We ran TASK on interstitial oxygen near the interface between amorphous SiO$_2$ and the underlying amorphous InGaZnO$_4$ (d = 3.0 Å from interface 2 into a-InGaZnO$_4$, first shell: 1 In / 1 O (charge +1), 3 In (charge -2)) (remark: one site in one model; the glass itself may hold the carrier; includes a wider rearrangement of the stack; the same calculation in HSE06 missed its lab check) and found that its (+1/0) charge transition level above the VBM of amorphous InGaZnO$_4$ is 0.50 eV.

We ran DFT-HSE06 on O vacancy with added N near the amorphous Al$_2$O$_3$/amorphous InGaZnO$_4$ interface (2.5 angstroms inside the InGaZnO$_4$ (amorphous) from interface 2) (remark: one site in one model; the glass itself may hold the carrier; includes a wider rearrangement of the stack; this method missed its lab check) and found that its (+2/-1) charge transition level above the VBM of amorphous InGaZnO$_4$ is 2.03 eV.